First-principles data

Calculations on W on Zr's site in monoclinic ZrO2 (P21/c) (net spin 0 μB at charge +2 and 1 μB at charge +1) with HISS yield a ΔQ in the one-dimensional configuration coordinate diagram (+2/+1) of 1.42 amu^½ Å and a ΔR_max between charge states +2 and +1 of 0.13 Å.
With DD-r2SCAN, we obtain for the point defect N_Ga in wurtzite GaN (P6_3mc) (net spin 0 μB at charge +2 and 1 μB at charge +1, in a metastable form at charge +1) a ΔQ in the one-dimensional configuration coordinate diagram (+2/+1) of 3.59 amu^½ Å and a ΔR_max between charge states +2 and +1 of 0.34 Å.
Calculations on the F_O–H_i complex in baddeleyite-type HfO2 (on the O site with 3 Hf neighbours at a mean 2.08 Å, net spin 1 μB at charge +1 and 0 μB at charge 0, in a metastable form at charge +1) with HSE06 (remark: one charge is never the lowest (negative U)) yield a ΔQ in the one-dimensional configuration coordinate diagram (+1/0) of 3.75 amu^½ Å and a ΔR_max between charge states +1 and 0 of 0.90 Å.
With HSE06, we obtain for the point defect Ti_i in beta-N4Si3 (net spin 3 μB at charge +1 and 2 μB at charge 0) (remark: one charge is never the lowest (negative U)) a ΔQ in the one-dimensional configuration coordinate diagram (+1/0) of 1.08 amu^½ Å and a ΔR_max between charge states +1 and 0 of 0.10 Å.
Calculations on interstitial H near the interface of HfO2/SiO2 on Si(110) (0.1 Å into the amorphous SiO2 from interface 3, the second interface of SiO2 with HfO2, bonded to 1 O at charge +1, bonded to 2 Hf at charge -1) with HSE06 (remark: one site in one model; one charge is only metastable; this method missed its lab check; includes rebonding) yield a ΔQ = (Σ mi ΔR_i²)^½ between charge states 0 and -1 of 10.0 amu^½ Å.
With DD-r2SCAN, we obtain for Cr on Ga's site in InGaZnO4 (P2/m) (with its cations ordered, net spin 1 μB at charge +2 and 2 μB at charge +1) a ΔQ in the one-dimensional configuration coordinate diagram (+2/+1) of 2.30 amu^½ Å and a ΔR_max between charge states +2 and +1 of 0.15 Å.
With DD-r2SCAN, we obtain for the point defect Si_i in 4H-CSi (net spin 0 μB at charge +4 and 1 μB at charge +3, in a metastable form at charge +3) (remark: one charge is never the lowest (negative U); an unsure charge correction) a ΔQ in the one-dimensional configuration coordinate diagram (+4/+3) of 0.72 amu^½ Å and a ΔR_max between charge states +4 and +3 of 0.07 Å.
With HISS, we obtain for the point defect Os_i in diamond cubic Si (Fd-3m) (net spin 1 μB at charge +1 and 2 μB at charge 0) a ΔQ in the one-dimensional configuration coordinate diagram (+1/0) of 0.69 amu^½ Å and a ΔR_max between charge states +1 and 0 of 0.04 Å.
Calculations on near-interfacial V_O in an amorphous Al2O3/SiO2 bilayer, both layers amorphous (5.2 Å into the amorphous Al2O3 from interface 1, at a site bonded to 4 Al) with HSE06 (remark: one site in one model; a nearby site is lower; a lower state of another sort isn't counted; includes a wider rearrangement of the stack; a lower structure may be missing; this method missed its lab check; includes rebonding) yield a ΔQ = (Σ mi ΔR_i²)^½ between charge states +2 and 0 of 22.7 amu^½ Å.
With DD-r2SCAN, we obtain for Mg on Si's site next to interstitial H in α-quartz SiO2 (P3221) (net spin 1 μB at charge +2 and 0 μB at charge +1) (remark: it has rearranged away from the named sites; the same atoms are lower as another defect) a ΔQ in the one-dimensional configuration coordinate diagram (+2/+1) of 2.76 amu^½ Å and a ΔR_max between charge states +2 and +1 of 0.30 Å.
Calculations on the point defect Ta_Si in zinc-blende Si0.5Ge0.5 (F-43m) (an ordered alloy, net spin 0 μB at charge +1 and 1 μB at charge 0, in a metastable form at charge +1) with HSE06 yield a ΔQ in the one-dimensional configuration coordinate diagram (+1/0) of 0.83 amu^½ Å and a ΔR_max between charge states +1 and 0 of 0.03 Å.
Calculations on the Ge_C–v_C complex in cubic diamond (C) (net spin 1 μB at charge +1 and 2 μB at charge 0) with r2SCAN yield a ΔQ in the one-dimensional configuration coordinate diagram (+1/0) of 0.13 amu^½ Å and a ΔR_max between charge states +1 and 0 of 0.01 Å.
Calculations on oxygen vacancy (V_O) close to the interface between amorphous SiO2 and amorphous InGaZnO4 (model 2) (1.7 Å into the amorphous SiO2 from interface 1, at a site bonded to 2 Si) with HSE06 (remark: one site in one model; a metastable level; a nearby site is lower; a lower state of another sort isn't counted; includes a wider rearrangement of the stack; not converged with the cell's size; this method missed its lab check; includes rebonding) yield a ΔQ = (Σ mi ΔR_i²)^½ between charge states +1 and 0 of 25.1 amu^½ Å.
Calculations on the point defect N_O in beta-Ga2O3 (on the O site with 3 Ga neighbours at a mean 1.91 Å, net spin 1 μB at charge +2 and 0 μB at charge +1, in a metastable form at charge +1) with r2SCAN yield a ΔQ in the one-dimensional configuration coordinate diagram (+2/+1) of 4.25 amu^½ Å and a ΔR_max between charge states +2 and +1 of 0.42 Å.
With HISS, we obtain for the point defect Ir_Al in alpha-Al2O3 (R-3c) (net spin 1 μB at charge +1 and 0 μB at charge 0) a ΔQ in the one-dimensional configuration coordinate diagram (+1/0) of 0.89 amu^½ Å and a ΔR_max between charge states +1 and 0 of 0.07 Å.
With HSE06, we obtain for interstitial H near the interface of nitrided SiO2 on 4H-SiC(11-20) (1.5 Å into the 4H-SiC from interface 2, bonded to 1 N at charge +1, bonded to 2 Si at charge -1) (remark: one site in one model; its depth differs with its charge; this method missed its lab check; includes rebonding) a ΔQ = (Σ mi ΔR_i²)^½ between charge states +1 and -1 of 3.2 amu^½ Å.
With HSE06, we obtain for a vacancy of In in zinc-blende InP (F-43m) (net spin 1 μB at charge -2 and 0 μB at charge -3) a ΔQ in the one-dimensional configuration coordinate diagram (-2/-3) of 4.65 amu^½ Å and a ΔR_max between charge states -2 and -3 of 0.42 Å.
With HSE06, we obtain for interstitial O near the interface of amorphous Al2O3 on amorphous InGa3Zn2O8 (6.4 Å into the amorphous InGa3Zn2O8 from interface 2, bonded to 1 O at charge +2, bonded to 1 Ga + 2 In + 1 Zn at charge -2) (remark: one site in one model; a metastable level; the glass itself may hold the carrier; the defect moves or rebonds away from this site; this method missed its lab check; includes rebonding) a ΔQ = (Σ mi ΔR_i²)^½ between charge states 0 and -1 of 15.6 amu^½ Å.